Formula & Space group & System & Theory & Result \\
\hline
La2 Mg6 Si3 & P31m, trigonal & neutral Si$_{Mg}$ center (7-fold site), calculated in a cell of 66 atoms & r2SCAN & mean outward shift of the defect site's first shell of neighbours -0.070 Å; largest shift of a host atom 0.194 Å \\
WSTe & F-43m & (001) surface, 10.2 Å film & r²SCAN+D3(BJ) & work function 4.8 eV \\
(010)-oriented Hg1 I2 Pb2 S2 surface & C2/m, monoclinic & thickness t = 4.4 Å & HSE06 & surface energy 0.1 J/m² \\
Ba8 Pd2 Pt3 & C2/m, monoclinic & - & PBEsol & density of states within about 0.4 eV of the Fermi level 0.524 states/eV per atom \\